DFT results

Task: estimate the HSE12s result for tetragonal CrSmO4 (I4_1/amd).
Answer: max. atomic spin moment ms 4.921 μB

Q: What does rVV10 give for a zinc-on-niobium substitution in 1T-NbSe2 (P-3m1) (1 in 9)?
A: The density of states within about 0.4 eV of the Fermi energy is 0.530 states/eV per atom.

Q: What does LDA give for pseudobrookite Ti2MgO5?
A: The theoretical largest eigenvalue gap in the neighborhood of the Fermi level is 2.827 eV and the theoretical E_LUMO − E_HOMO is 2.827 eV.
As measured, it has a band gap of 3.6 eV (298 K).

Task: estimate the MS1 result for orthorhombic In2PdZr(110) surface (Cmcm) (8.1 Å film) (remark: doubtful: it includes the strain energy of another functional's geometry).
Answer: specific surface energy 1.50 J/m²